Simulation summary

We ran transition-state theory on ωB97M-V//r²SCAN+rVV10 on the reaction O-H* + SiH3(NiPr2) → O-SiH2(NiPr2)* + H2 (SiH3(NiPr2) = (diisopropylamino)silane) on methylated amorphous SiO2 (a model of SiOCH), with 2.8 Si-CH3 and 1.4 OH per nm² (1.45 nm² cell, gas at 10 Pa) (remark: r2SCAN+rVV10 missed its lab check on sticking probabilities; one patch of a glass that a learned potential made; the slab may have a lower form; with estimated vibrations) and found that its log10 of the net rate per site in s⁻¹, ignoring competing reactions (150 °C) is -13.8, its log10 of the net rate per site in s⁻¹, ignoring competing reactions (250 °C) is -11.7, its log10 of the net rate per site in s⁻¹, ignoring competing reactions (350 °C) is -10.3 and its log10 of the net rate per site in s⁻¹, ignoring competing reactions (450 °C) is -9.2.